DFT results

We ran optB86b-vdW on ZrBrCl₂ (Cmcm, no. 63) and found that its net magnetization is 0.0 Bohr magnetons per atom.
We ran r2SCAN+rVV10 on Na2LiI3Br2 (C2/m) and found that its net magnetization is 0.0 Bohr magnetons per atom.
When Y₂RuSi₃ (P6/mmm, no. 191) is calculated with r2SCAN+rVV10, the net magnetization is 0.0 Bohr magnetons per atom.
When TlSrI₃ (R3̄, no. 148) is calculated with r2SCAN+rVV10, the net magnetization is 0.0 Bohr magnetons per atom.
We ran HSE06+D3 on AgHgGaTe₃ (Cc, no. 9) and found that its net magnetization is 0.0 Bohr magnetons per atom.
We ran DFT (r2SCAN) on CaMgPb2 (Fm-3m) and found that its net magnetization is 0.0 Bohr magnetons per atom.
We ran hybrid DFT (HSE06) on Si2As2Te (Imm2) and found that its net magnetization is 0.0 Bohr magnetons per atom.
We ran DFT (r2SCAN) on CaSn₂ (P3̄m1, no. 164) and found that its net magnetization is 0.0 Bohr magnetons per atom.